{"compound": "hexagonal Ru", "space_group": "P63/mmc", "system": "B_i diffusion, top of the minimum-energy path for diffusion along [001], 3 Ru in the first coordination shell of B", "method": "r²SCAN", "B Bader charge [e]": 0.70, "Bader atomic volume of boron [Å^3]": 4.9}
{"compound": "clean Ir(111)", "system": "B atom (bonded to 3 H, and to 3 Ir of the surface) of intact adsorbed BH3, surface coverage 0.98 nm⁻²", "method": "r2SCAN on r2SCAN+rVV10 geometries", "remark": "at best metastable, as a reacted form is lower", "ground-state Bader charge of B [e]": 1.13, "Bader charge on B in the core-hole state, including the charge of the hole [e]": -0.37, "adsorbate Bader electron gain in the core-hole state (overstates charge transfer)": 1.19}
{"compound": "4H-SiC(0001), with one OH on each top Si atom", "system": "B atom (bonded to 3 F, and to O of the surface) of intact adsorbed BF3, coverage 1.02 per nm²", "method": "r2SCAN on r2SCAN+rVV10 geometries", "remark": "an idealized termination", "ground-state Bader charge of B [e]": 2.46, "Bader charge on B in the core-hole state, including the charge of the hole [e]": 2.33, "adsorbate Bader electron gain in the core-hole state (overstates charge transfer)": 0.40}
{"compound": "OH/H-terminated Ge(100)-(2×1) (one of each per dimer, all OH on the same side of the dimer row)", "system": "B atom (in BCl2; bonded to 2 Cl, and to O of the surface) of the adsorbed product of the step O-H* + BCl3 → O-BCl2* + HCl, surface coverage 0.78 nm⁻²", "method": "r2SCAN on r2SCAN+rVV10 geometries", "remark": "the product may have lower forms", "ground-state Bader charge of B [e]": 2.17}
{"compound": "cubic Si", "space_group": "Fd-3m", "system": "boron at a substitutional silicon site at the extrinsic stacking fault on the (111) plane, net charge -1 e", "method": "r2SCAN (VASP)", "QTAIM charge of B in the site adjacent to the fault plane [e]": -1.2, "d_min(B–Si) at the site closest to the fault plane [angstrom]": 2.082, "distance of the B atom from its nominal position when occupying the site nearest the fault plane [angstrom]": 0.00, "Bader charge on B in the bulk-like region far from the fault [e]": -1.2, "shortest B–Si bond length far from the fault [angstrom]": 2.084, "off-site shift Δr(B) at a site remote from the fault [angstrom]": 0.00}
{"compound": "cubic Ta", "space_group": "Im-3m", "system": "B in an interstitial site at the coherent twin boundary with (112) twin plane, laterally displaced from the ideal structure", "method": "r²SCAN", "boron Bader net charge at the most energetically favourable site within the fault [e]": -1.66, "d_NN(B), lowest-energy fault site [angstrom]": 2.112, "Bader charge on B in the bulk-like region far from the fault [e]": -1.69, "shortest bond length of B in the bulk-like region away from the fault [angstrom]": 2.041, "relaxation volume far from the fault [Å^3]": 10.3}
{"compound": "an extra B atom in amorphous Ta2N", "system": "relaxed from the largest voids, mean over sites", "method": "r²SCAN", "remark": "a learned potential made the glass", "electrons lost by B at the lowest-barrier hop's transition state (Bader analysis) [e]": -0.83, "QTAIM atomic volume of B at the saddle point of the hop with the smallest migration barrier [Å^3]": 11.1, "μ(B) at the saddle point, lowest-barrier hop [μ_B]": 0.0, "nearest-neighbour distance of B at the saddle point of the lowest-barrier hop [angstrom]": 1.94}
{"compound": "clean (110) surface of RuAl", "system": "B atom (bonded to 3 Cl) of intact adsorbed BCl3, surface coverage 1.00 nm⁻²", "method": "r2SCAN on r2SCAN+rVV10 geometries", "remark": "at best metastable, as a reacted form is lower", "ground-state Bader charge of B [e]": 2.03, "Bader charge on B in the core-hole state, including the charge of the hole [e]": 0.45, "adsorbate Bader electron gain in the core-hole state (overstates charge transfer)": 1.13}
{"compound": "amorphous Ru50Ta50 with one Ru atom replaced by B", "system": "mean value over the sites sampled", "method": "r²SCAN", "remark": "a learned potential made the glass", "net Bader charge of B [e]": -0.67, "volume of the Bader basin of B [Å^3]": 10.4, "magnetic moment per B atom [μ_B]": 0.0, "first-neighbour distance of the B atom [angstrom]": 2.23}
{"compound": "cubic GaAs", "space_group": "F-43m", "system": "B_Ga at the ISF on the (111) plane, net charge 0 e", "method": "r2SCAN (VASP)", "QTAIM charge of B in the site adjacent to the fault plane [e]": 0.2, "d_min(B–As) at the site closest to the fault plane [angstrom]": 2.168, "distance of the B atom from its nominal position when occupying the site nearest the fault plane [angstrom]": 0.01, "Bader charge on B in the bulk-like region far from the fault [e]": 0.2, "shortest B–As bond length far from the fault [angstrom]": 2.168, "off-site shift Δr(B) at a site remote from the fault [angstrom]": 0.00}
{"compound": "hydroxylated wurtzite ZnO(0001), with 5.6 bridging OH per nm²", "system": "B atom (in BCl; bonded to Cl, and to 2 O of the surface) of reacted BCl3 (split into BCl (on O) and 2 × Cl (on Zn)), coverage 0.92 per nm²", "method": "r2SCAN on r2SCAN+rVV10 geometries", "remark": "the slab has an unscreened polarization field; other products may be lower", "ground-state Bader charge of B [e]": 2.27, "Bader charge on B in the core-hole state, including the charge of the hole [e]": 1.65, "adsorbate Bader electron gain in the core-hole state (overstates charge transfer)": 0.90}
{"compound": "RhSi", "space_group": "Pnma", "system": "interstitial B, most stable site, B next to 4 Si and 5 Rh", "method": "r²SCAN", "B Bader charge [e]": -0.41, "Bader atomic volume of boron [Å^3]": 7.4}